Computed values

Ca2In3 [Fdd2], Pb_In (site 1 of 2), 1-in-18 replacement / vdW-DF-cx / DOS near E_F (about ±0.4 eV): 0.456 states/eV per atom
Pd2ZnIn(110) surface [Fm-3m], slab thickness = 11.1 Å / HSE06 hybrid DFT (remark: doubtful) / DOS near E_F (about ±0.2 eV): 0.344 states/eV per atom
Hf2In5(100) surface [P4/mbm], slab thickness = 5.1 Å / r2SCAN meta-GGA / average nearest-neighbor distance: 3.036 angstrom / distance between the top and bottom atomic planes of the slab: 5.394 angstrom / shortest interatomic distance d_min: 3.006 angstrom
Mg2YBiO6 [R3], neutral Y vacancy, 40-atom cell / GGA-PBEsol / net spin magnetic moment per cell: 3 Bohr magnetons / largest local spin magnetic moment μ_spin: 0.547 Bohr magnetons